Relaxed structures from a DFT study of AlH3(N(CH3)3) adsorbed on Al-terminated γ-TiAl(110) precovered with 17.5 Al per nm²

They can include metastable forms and reference structures, such as a clean host or a free molecule. Learned potentials proposed many of the starting structures, and made any amorphous part.

A slab (Al73C3H12NTi36), relaxed in rev-vdW-DF2 with the first 48 atoms held:
125
Lattice="12.1905 0 0 -4.0635 11.2331 0 0 0 30" pbc="T T F"
Al 0 1.404 6
Al 4.064 1.404 6
Al 8.127 1.404 6
Al 0 4.212 6
Al 4.064 4.212 6
Al 8.127 4.212 6
Al 0 7.021 6
Al 4.064 7.021 6
Al 8.127 7.021 6
Al 0 9.829 6
Al 4.064 9.829 6
Al 8.127 9.829 6
Ti 2.032 0 7.404
Ti 6.095 0 7.404
Ti 10.159 0 7.404
Ti 2.032 2.808 7.404
Ti 6.095 2.808 7.404
Ti 10.159 2.808 7.404
Ti -2.032 5.617 7.404
Ti 2.032 5.617 7.404
Ti 6.095 5.617 7.404
Ti -2.032 8.425 7.404
Ti 2.032 8.425 7.404
Ti 6.095 8.425 7.404
Al 0 1.404 8.808
Al 4.064 1.404 8.808
Al 8.127 1.404 8.808
Al 0 4.212 8.808
Al 4.064 4.212 8.808
Al 8.127 4.212 8.808
Al 0 7.021 8.808
Al 4.064 7.021 8.808
Al 8.127 7.021 8.808
Al 0 9.829 8.808
Al 4.064 9.829 8.808
Al 8.127 9.829 8.808
Ti 2.032 0 10.212
Ti 6.095 0 10.212
Ti 10.159 0 10.212
Ti 2.032 2.808 10.212
Ti 6.095 2.808 10.212
Ti 10.159 2.808 10.212
Ti -2.032 5.617 10.212
Ti 2.032 5.617 10.212
Ti 6.095 5.617 10.212
Ti -2.032 8.425 10.212
Ti 2.032 8.425 10.212
Ti 6.095 8.425 10.212
Al 0.001 1.399 11.615
Al 4.068 1.403 11.613
Al 8.123 1.385 11.615
Al 0.002 4.212 11.612
Al 4.067 4.231 11.615
Al 8.123 4.213 11.612
Al -0.004 7.024 11.625
Al 8.127 7.026 11.622
Al -0.002 9.828 11.621
Al 8.132 9.824 11.626
Al 4.062 7.036 11.651
Al 4.061 9.815 11.651
Ti 2.042 0.014 13.011
Ti 2.05 2.819 12.982
Ti 6.097 2.809 12.99
Ti 10.145 2.792 12.983
Ti 2.005 5.633 13.024
Ti 6.108 5.626 13.018
Ti 10.163 5.6 12.993
Ti -2.03 8.422 13.041
Ti 2.013 11.222 13.027
Ti 6.108 11.218 13.01
Ti 1.967 8.425 13.079
Ti 6.148 8.426 13.099
Al -0.003 1.42 14.382
Al 4.079 1.442 14.395
Al 8.127 1.388 14.391
Al 0.002 4.197 14.371
Al 4.066 4.241 14.388
Al 8.123 4.19 14.393
Al 4.061 7.05 14.418
Al 8.158 7.007 14.38
Al -0.023 9.839 14.395
Al 4.059 9.811 14.413
Al 8.159 9.842 14.386
Al -0.028 7.015 14.458
Al 2.041 0.15 15.818
Al 10.147 2.748 15.799
Al 6.103 2.84 15.815
Al 2.042 2.908 15.798
Al 10.17 5.514 15.801
Al -2.039 8.43 15.815
Al 6.066 11.209 15.846
Al 6.138 0.072 15.858
Al 6.061 5.611 15.852
Al 2.038 5.676 15.851
Al 6.19 8.415 16.011
Al 1.952 8.476 15.965
Al 8.133 1.378 17.322
Al -0.006 1.461 17.271
Al 4.088 1.573 17.278
Al 8.118 4.109 17.277
Al -0.003 4.161 17.27
Al 4.065 4.286 17.314
Al 8.211 6.81 17.253
Al -0.061 6.88 17.32
Al 4.051 7.05 17.324
Al 4.066 9.837 17.325
Al 8.259 9.985 17.29
Al -0.048 10.101 17.265
Al -1.826 8.342 18.642
H 8.937 7.224 18.752
H -3.147 9.539 18.788
H -0.752 9.798 18.793
H -1.105 5.994 20.424
H 0.549 7.797 20.453
N -1.537 8.049 20.704
H 9.374 6.355 20.779
H 0.041 9.455 20.885
C -1.781 6.618 21.026
C -0.139 8.39 21.072
H 8.68 8.647 21.186
H -2.297 9.957 21.22
C -2.48 8.903 21.466
H -1.597 6.441 22.099
H 0.033 8.164 22.137
H -2.344 8.746 22.549

A slab (Al73C3H12NTi36), relaxed in rev-vdW-DF2 with the first 48 atoms held:
125
Lattice="12.1905 0 0 -4.0635 11.2331 0 0 0 30" pbc="T T F"
Al 0 1.404 6
Al 4.064 1.404 6
Al 8.127 1.404 6
Al 0 4.212 6
Al 4.064 4.212 6
Al 8.127 4.212 6
Al 0 7.021 6
Al 4.064 7.021 6
Al 8.127 7.021 6
Al 0 9.829 6
Al 4.064 9.829 6
Al 8.127 9.829 6
Ti 2.032 0 7.404
Ti 6.095 0 7.404
Ti 10.159 0 7.404
Ti 2.032 2.808 7.404
Ti 6.095 2.808 7.404
Ti 10.159 2.808 7.404
Ti -2.032 5.617 7.404
Ti 2.032 5.617 7.404
Ti 6.095 5.617 7.404
Ti -2.032 8.425 7.404
Ti 2.032 8.425 7.404
Ti 6.095 8.425 7.404
Al 0 1.404 8.808
Al 4.064 1.404 8.808
Al 8.127 1.404 8.808
Al 0 4.212 8.808
Al 4.064 4.212 8.808
Al 8.127 4.212 8.808
Al 0 7.021 8.808
Al 4.064 7.021 8.808
Al 8.127 7.021 8.808
Al 0 9.829 8.808
Al 4.064 9.829 8.808
Al 8.127 9.829 8.808
Ti 2.032 0 10.212
Ti 6.095 0 10.212
Ti 10.159 0 10.212
Ti 2.032 2.808 10.212
Ti 6.095 2.808 10.212
Ti 10.159 2.808 10.212
Ti -2.032 5.617 10.212
Ti 2.032 5.617 10.212
Ti 6.095 5.617 10.212
Ti -2.032 8.425 10.212
Ti 2.032 8.425 10.212
Ti 6.095 8.425 10.212
Al 4.064 1.409 11.622
Al 8.123 1.407 11.624
Al 4.068 4.207 11.627
Al 8.125 4.212 11.621
Al -0.004 7.002 11.615
Al 4.065 7.016 11.615
Al 8.132 7.019 11.613
Al -0.003 9.83 11.612
Al 4.065 9.828 11.612
Al 8.13 9.848 11.615
Al -0.001 1.419 11.651
Al -0.003 4.198 11.651
Ti 2.045 0.009 13.018
Ti 10.133 0.016 13.024
Ti 6.097 2.805 13.041
Ti 2.045 5.601 13.011
Ti 6.105 5.63 13.012
Ti 10.14 5.605 13.027
Ti -2.03 8.426 12.99
Ti 2.018 8.409 12.983
Ti 6.113 8.435 12.982
Ti 2.036 11.217 12.993
Ti 2.084 2.809 13.099
Ti 10.095 2.808 13.079
Al -0.003 1.433 14.418
Al 4.095 1.39 14.38
Al -0.004 4.194 14.413
Al 4.096 4.225 14.386
Al 8.105 4.222 14.395
Al 0 7.005 14.391
Al 4.061 7.036 14.382
Al 8.142 7.058 14.395
Al -0.004 9.806 14.393
Al 4.065 9.813 14.371
Al 8.13 9.857 14.388
Al 8.099 1.398 14.457
Al 6.088 2.813 15.815
Al 2.003 5.591 15.847
Al 6.104 5.766 15.819
Al 2.02 8.364 15.799
Al -2.024 8.456 15.815
Al 6.106 8.523 15.798
Al 2.043 11.13 15.8
Al 10.165 0.059 15.851
Al -1.989 5.688 15.858
Al -2.066 11.227 15.852
Al 2.127 2.798 16.011
Al 10.079 2.858 15.965
Al 4.148 1.193 17.253
Al 8.066 1.261 17.318
Al -0.012 1.432 17.324
Al 0.003 4.22 17.325
Al 4.197 4.366 17.291
Al 8.08 4.484 17.265
Al 0.007 6.994 17.322
Al 4.057 7.075 17.272
Al 8.152 7.188 17.279
Al -0.009 9.725 17.277
Al 4.06 9.776 17.27
Al 8.129 9.902 17.314
Al 6.304 2.724 18.643
H 4.877 1.606 18.752
H 4.984 3.92 18.79
H 7.379 4.179 18.794
H 6.971 0.363 20.428
H 8.68 2.114 20.437
N 6.604 2.431 20.703
H 5.276 0.777 20.803
H 8.226 3.791 20.856
C 6.322 1.01 21.036
C 8.015 2.733 21.055
H 4.654 3.09 21.202
H 5.905 4.364 21.213
C 5.694 3.317 21.468
H 6.515 0.833 22.107
H 8.189 2.513 22.122
H 5.838 3.165 22.552

A slab (Al73C3H12NTi36), relaxed in rev-vdW-DF2 with the first 48 atoms held:
125
Lattice="12.1905 0 0 -4.0635 11.2331 0 0 0 30" pbc="T T F"
Al 0 1.404 6
Al 4.064 1.404 6
Al 8.127 1.404 6
Al 0 4.212 6
Al 4.064 4.212 6
Al 8.127 4.212 6
Al 0 7.021 6
Al 4.064 7.021 6
Al 8.127 7.021 6
Al 0 9.829 6
Al 4.064 9.829 6
Al 8.127 9.829 6
Ti 2.032 0 7.404
Ti 6.095 0 7.404
Ti 10.159 0 7.404
Ti 2.032 2.808 7.404
Ti 6.095 2.808 7.404
Ti 10.159 2.808 7.404
Ti -2.032 5.617 7.404
Ti 2.032 5.617 7.404
Ti 6.095 5.617 7.404
Ti -2.032 8.425 7.404
Ti 2.032 8.425 7.404
Ti 6.095 8.425 7.404
Al 0 1.404 8.808
Al 4.064 1.404 8.808
Al 8.127 1.404 8.808
Al 0 4.212 8.808
Al 4.064 4.212 8.808
Al 8.127 4.212 8.808
Al 0 7.021 8.808
Al 4.064 7.021 8.808
Al 8.127 7.021 8.808
Al 0 9.829 8.808
Al 4.064 9.829 8.808
Al 8.127 9.829 8.808
Ti 2.032 0 10.212
Ti 6.095 0 10.212
Ti 10.159 0 10.212
Ti 2.032 2.808 10.212
Ti 6.095 2.808 10.212
Ti 10.159 2.808 10.212
Ti -2.032 5.617 10.212
Ti 2.032 5.617 10.212
Ti 6.095 5.617 10.212
Ti -2.032 8.425 10.212
Ti 2.032 8.425 10.212
Ti 6.095 8.425 10.212
Al 0.004 1.401 11.624
Al 4.063 1.399 11.623
Al -0.002 4.213 11.612
Al 4.067 4.211 11.612
Al 8.124 4.193 11.615
Al -0.002 7.025 11.615
Al 4.067 7.039 11.615
Al 8.122 7.022 11.613
Al -0.005 9.834 11.627
Al 8.129 9.829 11.621
Al 8.128 1.389 11.651
Al 4.066 9.843 11.651
Ti 2.03 0.003 13.041
Ti 2.027 2.824 12.993
Ti 6.082 2.799 13.018
Ti 10.184 2.792 13.023
Ti 2.045 5.632 12.983
Ti 6.093 5.615 12.99
Ti 10.14 5.606 12.981
Ti -2.042 8.411 13.012
Ti 2.019 8.44 13.01
Ti 6.114 8.436 13.027
Ti 10.222 -0.001 13.078
Ti 1.979 11.232 13.1
Al 4.031 1.418 14.382
Al 8.129 1.375 14.418
Al -0.003 4.228 14.371
Al 4.066 4.235 14.393
Al 8.123 4.183 14.388
Al 0.002 7.005 14.382
Al 4.062 7.036 14.391
Al 8.111 6.983 14.395
Al -0.033 9.815 14.388
Al 4.067 9.846 14.414
Al 8.148 9.819 14.394
Al 0.026 1.41 14.456
Al 10.15 2.749 15.849
Al 2.019 2.91 15.801
Al 10.147 5.518 15.797
Al 6.086 5.581 15.815
Al 2.042 5.676 15.799
Al -2.042 8.276 15.819
Al 2.059 8.45 15.847
Al -2.027 11.229 15.816
Al 6.127 2.809 15.853
Al 6.05 8.349 15.857
Al 5.997 0.009 16.015
Al 6.171 11.181 15.961
Al 8.138 1.374 17.324
Al 0.055 1.547 17.314
Al 3.972 1.61 17.26
Al 8.124 4.137 17.314
Al 0.001 4.266 17.269
Al 4.071 4.313 17.277
Al 8.101 6.85 17.278
Al 0.005 6.968 17.272
Al 4.055 7.045 17.322
Al 8.168 9.553 17.261
Al -0.138 9.679 17.297
Al 4.059 9.819 17.326
Al 1.807 0.082 18.645
H 3.23 1.204 18.758
H -3.328 9.857 18.791
H -0.936 10.12 18.794
H 11.593 0.647 20.419
H 1.074 2.432 20.422
N 1.483 0.373 20.702
H 2.777 2.054 20.802
H 8.014 10.215 20.851
C 0.076 0.045 21.046
C 1.735 1.8 21.032
H -1.849 9.689 21.224
H -0.622 10.987 21.217
C -1.66 10.74 21.477
H 12.079 0.268 22.11
H 1.535 1.977 22.103
H -1.813 10.893 22.559

A slab (Al73C3H12NTi36), relaxed in rev-vdW-DF2 with the first 48 atoms held:
125
Lattice="12.1905 0 0 -4.0635 11.2331 0 0 0 30" pbc="T T F"
Al 0 1.404 6
Al 4.064 1.404 6
Al 8.127 1.404 6
Al 0 4.212 6
Al 4.064 4.212 6
Al 8.127 4.212 6
Al 0 7.021 6
Al 4.064 7.021 6
Al 8.127 7.021 6
Al 0 9.829 6
Al 4.064 9.829 6
Al 8.127 9.829 6
Ti 2.032 0 7.404
Ti 6.095 0 7.404
Ti 10.159 0 7.404
Ti 2.032 2.808 7.404
Ti 6.095 2.808 7.404
Ti 10.159 2.808 7.404
Ti -2.032 5.617 7.404
Ti 2.032 5.617 7.404
Ti 6.095 5.617 7.404
Ti -2.032 8.425 7.404
Ti 2.032 8.425 7.404
Ti 6.095 8.425 7.404
Al 0 1.404 8.808
Al 4.064 1.404 8.808
Al 8.127 1.404 8.808
Al 0 4.212 8.808
Al 4.064 4.212 8.808
Al 8.127 4.212 8.808
Al 0 7.021 8.808
Al 4.064 7.021 8.808
Al 8.127 7.021 8.808
Al 0 9.829 8.808
Al 4.064 9.829 8.808
Al 8.127 9.829 8.808
Ti 2.032 0 10.212
Ti 6.095 0 10.212
Ti 10.159 0 10.212
Ti 2.032 2.808 10.212
Ti 6.095 2.808 10.212
Ti 10.159 2.808 10.212
Ti -2.032 5.617 10.212
Ti 2.032 5.617 10.212
Ti 6.095 5.617 10.212
Ti -2.032 8.425 10.212
Ti 2.032 8.425 10.212
Ti 6.095 8.425 10.212
Al 4.064 1.409 11.622
Al 8.123 1.407 11.625
Al 4.068 4.207 11.626
Al 8.125 4.212 11.621
Al -0.004 7.002 11.615
Al 4.065 7.016 11.615
Al 8.132 7.019 11.613
Al -0.003 9.83 11.612
Al 4.065 9.829 11.612
Al 8.13 9.848 11.615
Al -0.001 1.419 11.651
Al -0.003 4.198 11.651
Ti 2.045 0.009 13.019
Ti 10.132 0.017 13.024
Ti 6.097 2.806 13.041
Ti 2.045 5.601 13.011
Ti 6.105 5.63 13.012
Ti 10.14 5.605 13.026
Ti -2.03 8.426 12.991
Ti 2.018 8.409 12.983
Ti 6.114 8.435 12.982
Ti 2.036 11.217 12.993
Ti 2.085 2.809 13.098
Ti 10.094 2.808 13.08
Al -0.003 1.433 14.418
Al 4.095 1.39 14.38
Al -0.004 4.194 14.413
Al 4.095 4.226 14.386
Al 8.104 4.223 14.396
Al 0 7.005 14.391
Al 4.061 7.036 14.382
Al 8.142 7.058 14.395
Al -0.004 9.806 14.393
Al 4.065 9.813 14.371
Al 8.13 9.857 14.388
Al 8.099 1.398 14.459
Al 6.087 2.814 15.815
Al 2.002 5.593 15.847
Al 6.104 5.767 15.818
Al 2.02 8.366 15.798
Al -2.024 8.456 15.815
Al 6.106 8.524 15.798
Al 2.044 11.132 15.802
Al 10.165 0.06 15.851
Al -1.99 5.688 15.858
Al -2.067 11.227 15.852
Al 2.127 2.798 16.01
Al 10.079 2.859 15.965
Al 4.145 1.192 17.251
Al 8.068 1.266 17.321
Al -0.013 1.433 17.324
Al 0.002 4.22 17.325
Al 4.194 4.37 17.288
Al 8.078 4.483 17.268
Al 0.006 6.994 17.322
Al 4.057 7.079 17.271
Al 8.151 7.188 17.279
Al -0.009 9.724 17.277
Al 4.062 9.779 17.269
Al 8.128 9.902 17.314
Al 6.295 2.724 18.641
H 4.865 1.608 18.751
H 4.976 3.923 18.787
H 7.368 4.179 18.794
H 7.131 0.393 20.402
H 8.665 2.297 20.49
H 5.391 0.64 20.709
N 6.563 2.412 20.703
H 8.045 3.909 20.949
C 6.4 0.962 20.993
C 7.928 2.83 21.108
H 4.546 2.877 21.147
H 5.674 4.258 21.241
C 5.551 3.189 21.458
H 6.562 0.778 22.068
H 8.094 2.591 22.171
H 5.67 3.016 22.541

A slab (Al72Ti36), relaxed in rev-vdW-DF2 with the first 48 atoms held:
108
Lattice="12.1905 0 0 -4.0635 11.2331 0 0 0 30" pbc="T T F"
Al 0 1.404 6
Al 4.064 1.404 6
Al 8.127 1.404 6
Al 0 4.212 6
Al 4.064 4.212 6
Al 8.127 4.212 6
Al 0 7.021 6
Al 4.064 7.021 6
Al 8.127 7.021 6
Al 0 9.829 6
Al 4.064 9.829 6
Al 8.127 9.829 6
Ti 2.032 0 7.404
Ti 6.095 0 7.404
Ti 10.159 0 7.404
Ti 2.032 2.808 7.404
Ti 6.095 2.808 7.404
Ti 10.159 2.808 7.404
Ti -2.032 5.617 7.404
Ti 2.032 5.617 7.404
Ti 6.095 5.617 7.404
Ti -2.032 8.425 7.404
Ti 2.032 8.425 7.404
Ti 6.095 8.425 7.404
Al 0 1.404 8.808
Al 4.064 1.404 8.808
Al 8.127 1.404 8.808
Al 0 4.212 8.808
Al 4.064 4.212 8.808
Al 8.127 4.212 8.808
Al 0 7.021 8.808
Al 4.064 7.021 8.808
Al 8.127 7.021 8.808
Al 0 9.829 8.808
Al 4.064 9.829 8.808
Al 8.127 9.829 8.808
Ti 2.032 0 10.212
Ti 6.095 0 10.212
Ti 10.159 0 10.212
Ti 2.032 2.808 10.212
Ti 6.095 2.808 10.212
Ti 10.159 2.808 10.212
Ti -2.032 5.617 10.212
Ti 2.032 5.617 10.212
Ti 6.095 5.617 10.212
Ti -2.032 8.425 10.212
Ti 2.032 8.425 10.212
Ti 6.095 8.425 10.212
Al 0 1.405 11.621
Al 4.064 1.405 11.621
Al 8.127 1.405 11.621
Al 0 4.213 11.621
Al 4.064 4.213 11.621
Al 8.127 4.213 11.621
Al 0 7.021 11.621
Al 4.063 7.022 11.621
Al 8.127 7.021 11.621
Al 0 9.83 11.621
Al 4.063 9.83 11.621
Al 8.127 9.83 11.621
Ti 2.032 0.003 13.012
Ti 6.095 0.002 13.012
Ti 10.159 0.001 13.012
Ti 2.032 2.811 13.011
Ti 6.095 2.811 13.012
Ti 10.159 2.81 13.012
Ti -2.032 5.618 13.012
Ti 2.032 5.619 13.012
Ti 6.095 5.619 13.012
Ti -2.032 8.427 13.012
Ti 2.031 8.427 13.012
Ti 6.096 8.427 13.012
Al 0 1.406 14.417
Al 4.063 1.406 14.416
Al 8.127 1.406 14.416
Al 0 4.215 14.417
Al 4.064 4.215 14.416
Al 8.127 4.214 14.416
Al 0 7.022 14.416
Al 4.064 7.023 14.416
Al 8.127 7.022 14.417
Al 0 9.831 14.416
Al 4.063 9.831 14.416
Al 8.127 9.831 14.416
Al 2.032 0.002 15.858
Al 6.095 0.003 15.858
Al 10.159 0.001 15.857
Al 2.032 2.811 15.859
Al 6.095 2.81 15.859
Al 10.159 2.81 15.859
Al -2.032 5.618 15.858
Al 2.032 5.619 15.857
Al 6.095 5.618 15.858
Al -2.032 8.427 15.859
Al 2.032 8.428 15.858
Al 6.095 8.426 15.858
Al 0 1.406 17.327
Al 4.063 1.406 17.327
Al 8.127 1.406 17.327
Al 0.001 4.215 17.327
Al 4.063 4.215 17.327
Al 8.127 4.215 17.327
Al 0.001 7.023 17.326
Al 4.064 7.022 17.326
Al 8.126 7.023 17.326
Al 0.001 9.831 17.327
Al 4.064 9.831 17.326
Al 8.127 9.831 17.326
